Calculations on La on Zr's site next to a vacancy of O in monoclinic ZrO2 (space group P21/c) (charge 0, spin 1/2, on the O site with 3 Zr at a mean 2.09 Å, about C1 symmetry, nucleus: Zr with 7 O at 2.04 to 2.29 Å, 3.46 Å from the atom with the most spin) with PBEsol on HSE06 geometries (remark: not checked against measurements) yield a ⁹¹Zr nuclear quadrupole coupling constant (NQCC) of -21.9 MHz. With HSE, we obtain for Sr on Hf's site next to interstitial H in HfZrO4 (space group Pc) (polar orthorhombic phase, Hf and Zr in alternate (001) planes, charge 0, spin 1/2, about C1 symmetry, nucleus: Zr with 7 O at 2.02 to 2.31 Å, 2.1 Å from the atom with the most spin) (remark: this charge is never the stable one) a ⁹¹Zr nuclear quadrupole coupling constant (NQCC) of -20.2 MHz, an EFG asymmetry (V_xx − V_yy)/V_zz of 0.17, a local spin population from Voronoi analysis of -0.013 electrons, a N_s↑ − N_s↓ in the atom's PAW sphere of -0.003 electrons and a d contribution to the site's PAW-sphere spin magnetisation of -0.010 electrons.